r²SCAN run on Tl₂CuNbS₄ [C2/c, monoclinic] finished: net spin moment = 0.00 μB/atom